DFT results

According to DFT (r2SCAN), the (211) face of Ga$_{2}$Mg$_{4}$Y (space group No. 136) (remark: on (211), next to Ga, Mg and Y) has a barrier to splitting gaseous N2 in r2SCAN of 0.07 eV and an energy of N2's fragments side by side in r2SCAN of -1.10 eV.
At the DFT (r2SCAN) level, the (001) face of Os$_{2}$Ru$_{3}$Si$_{4}$Zn (space group No. 123) (remark: on the Os side of (001), with the saddle 0.26 eV below the gas) shows a barrier to splitting gaseous N2 in r2SCAN of 0.00 eV.
At the DFT (r2SCAN) level, the (001) face of Hf$_{4}$N$_{4}$Ta (space group No. 87) (remark: on (001), with the saddle 1.91 eV below the gas) shows a barrier to splitting gaseous N2 in r2SCAN of 0.00 eV.
At the DFT (r2SCAN) level, the (310) face of Fe$_{4}$Pt (space group No. 87) (remark: on (310), next to Fe) shows a barrier to splitting gaseous N2 in r2SCAN of 0.48 eV, a barrier to splitting adsorbed N2 in r2SCAN of 1.38 eV, a transition-state energy for splitting N2 in r2SCAN of 0.476 eV and an energy of N2's fragments side by side in r2SCAN of -1.50 eV.
At the DFT (r2SCAN) level, the (001) face of Al$_{2}$Ba$_{3}$Si$_{2}$ (space group No. 71) (remark: on (001), next to Ba and Si) shows a barrier to splitting gaseous N2 in r2SCAN of 0.60 eV.
At the the study of a molecule's splitting in DFT (r²SCAN, on a path from the gas that only a learned potential relaxed) level, the (310) face of La$_{4}$Pb$_{3}$ (space group No. 220) (remark: on the LaPb2 side of (310)) shows a barrier to splitting gaseous N2 in r2SCAN of 0.00 eV.
According to DFT (r2SCAN), the (211) surface of Hf2TaSi2 (space group P4/mbm) (remark: on (211), with the saddle 1.40 eV below the gas) has a barrier to splitting gaseous N2 in r2SCAN of 0.00 eV.
According to DFT (r2SCAN), the (116) face of Ga$_{3}$GdGeNi (space group No. 139) (remark: on (116), next to Ga and Gd) has a barrier to splitting gaseous N2 in r2SCAN of 1.03 eV and an energy of N2's fragments side by side in r2SCAN of -0.67 eV.
According to DFT (r2SCAN), the (201) face of B$_{2}$Nb$_{3}$ (space group No. 127) (remark: on (201), with the saddle 0.80 eV below the gas) has a barrier to splitting gaseous N2 in r2SCAN of 0.00 eV.
According to DFT (r2SCAN), the (0001) surface of TbHfON (space group R3m) (remark: on the Tb side of (0001), with the saddle 0.94 eV below the gas) has a barrier to splitting gaseous N2 in r2SCAN of 0.00 eV.
According to DFT (r2SCAN), the (001) face of CaGaZn$_{2}$ (space group No. 62) (remark: on (001), next to Ca, Ga and Zn) has a barrier to splitting gaseous N2 in r2SCAN of 1.18 eV, a barrier to splitting adsorbed N2 in r2SCAN of 1.46 eV, a transition-state energy for splitting N2 in r2SCAN of 1.179 eV and an energy of N2's fragments side by side in r2SCAN of 0.42 eV.
According to DFT (r2SCAN), the (112) surface of MnFeGa2 (space group I4/mmm) (remark: on (112), next to Fe, Ga and Mn) has a barrier to splitting gaseous N2 in r2SCAN of 2.60 eV, a barrier to splitting adsorbed N2 in r2SCAN of 2.89 eV, a transition-state energy for splitting N2 in r2SCAN of 2.596 eV and an energy of N2's fragments side by side in r2SCAN of 1.12 eV.